DFT results

With r²SCAN ΔSCF on r²SCAN+rVV10 geometries, we obtain for a W atom (bonded to 6 C) of intact adsorbed W(CO)6 on clean NiAl(110) (θ = 1.08 nm⁻²) (remark: its lab check passed, but had no case like this; its calibration, in a metal, may not carry over; at best metastable, as a reacted form is lower; less sure for a transition metal in a compound) a W 4f7/2 binding energy (referenced to the Fermi level, calibrated to one measured line) of 31.94 eV. With r2SCAN, we obtain for P-doped Si3Ge (P-4m2) with 4.17% of the Si sites substituted (1.5×10²¹ cm⁻³) (ordered alloy, periodic array of neutral dopants, site beside 4 Si, at the undoped r2SCAN lattice, site symmetry -42m) (remark: the same calculation in HSE06 missed its lab check; another form is close in energy, and other methods may prefer it) a relative shift in the optical (conductivity) effective mass caused by the spin–orbit interaction (undoped host, rigid-band model, matched electron concentration) of 0.0 %.